Computed values

tetragonal PbTiO3 (space group P4mm); r2SCAN+rVV10; Fröhlich coupling α of the electrons: 2.33; binding of the electrons' large polaron: 158.5 meV; Fröhlich coupling α of the holes: 1.53; binding of the holes' large polaron: 104.0 meV; static permittivity behind the polarons: 69.0; mean energy of the longitudinal polar phonons: 67 meV
C15 ZrZn2 (space group Fd-3m); DFT (PBEsol); formation energy: -0.33 eV/atom; vs experiment: formation enthalpy -148 kJ/mol (298 K)
RbAuO2 (space group Cmcm); HSE06 hybrid DFT; formation energy: -0.73 eV/atom
In2HfCl6 (space group Fm-3m); r2SCAN+rVV10; net magnetic moment: 0.00 μB/atom